DFT results

1. ZrO2, polar orthorhombic phase (Pca21), stress-free, uniform polarization reversal through the tetragonal structure: DFT (LDA) (remark: not checked against measurements) switching barrier 39.0 meV per formula unit
2. Ru atom dissolved interstitially in amorphous LaAlO3, in charge state +4, EF = (E_VBM + E_CBM)/2, averaged over the most favourable site per cell: DFT-r2SCAN (remark: not checked against measurements; a learned potential made the glass) solution energy (against bulk Ru) 4.45 eV, solution energy (against a free Ru atom) -1.83 eV
3. gaseous hexacarbonylmolybdenum (Mo(CO)6), O atom (bonded to C; one of 6 alike), one molecule in free space: r2SCAN ΔSCF on r2SCAN+rVV10 geometries (remark: its lab check passed, but lacked some of these elements) core-level O 1s binding energy (from the vacuum level, calibrated to one measured line) 539.79 eV, core-level O 1s binding-energy shift (relative to O bonded to 2 H in gaseous H2O) -0.11 eV, initial-state part of the O 1s shift (relative to O bonded to 2 H in gaseous H2O) 2.56 eV, final-state (screening) part of the O 1s shift (relative to O bonded to 2 H in gaseous H2O) -2.67 eV
4. hydroxylated wurtzite ZnO(10-10), with 3.0 terminal OH, 3.0 bridging OH and 3.0 H2O per nm², reaction O-H* + ZrCl4 → O-ZrCl3* + HCl (first ligand exchange), A = 1.34 nm² per surface cell: transition-state theory on r2SCAN+rVV10 (remark: this method missed its lab check on barriers; other bonds change too; the saddle may be that of another motion) log10 of the rate constant of crossing the barrier in s⁻¹ (from the adsorbed state, 100 °C) -4.0, log10 of the rate constant of crossing the barrier in s⁻¹ (from the adsorbed state, 200 °C) -0.7, log10 of the rate constant of crossing the barrier in s⁻¹ (from the adsorbed state, 300 °C) 1.5, log10 of the rate constant of crossing the barrier in s⁻¹ (from the adsorbed state, 400 °C) 3.0
5. the reaction BNB* → BN* + B* on Mo(321): harmonic transition-state theory on optB88-vdW//rev-vdW-DF2 (remark: the same calculation in rev-vdW-DF2 missed its lab check on barriers; a lower path, on which other bonds change too, may exist) log10 of the forward rate constant in s⁻¹ (200 °C) 7.9, log10 of the forward rate constant in s⁻¹ (300 °C) 8.8, log10 of the forward rate constant in s⁻¹ (400 °C) 9.5, log10 of the backward rate constant in s⁻¹ (300 °C, per site at unit coverages) 3.1
6. O vacancy holding two H in amorphous In-Zn oxide (In:Zn = 1:2), averaged over sites: DFT-HSE06 (remark: a learned potential made the glass; not checked against measurements) reaction energy per H of filling the vacancy from H2 gas (negative if favourable) (charge 0 when empty and 0 when filled, Fermi level at the conduction band minimum) 0.37 eV, reaction energy per H of filling the vacancy from H2 gas (negative if favourable) (charge +2 when empty and 0 when filled, Fermi level at the conduction band minimum) 0.19 eV
7. clean Ir(111), Cl atom (bonded to Mo, and to Ir of the surface; Cl-Mo 2.72 Å, Cl-surface Ir 2.38 Å) of intact adsorbed MoO2Cl2, adsorption density 0.98 nm⁻²: RPBE ΔSCF on r2SCAN+rVV10 geometries (remark: its lab check passed, but had no case like this; partly dissociated, with a bond stretched by over 18%; at best metastable, as a reacted form is lower) core-level Cl 2p3/2 binding energy (from the Fermi level, calibrated to one measured line) 197.74 eV
8. the gas-phase dissociative electron attachment e⁻ + PdOBr → PdO + Br⁻: PBE0-D3(BJ)//ωB97X-D3(BJ) (remark: not checked against measurements) thermochemical threshold energy at 0 K -0.62 eV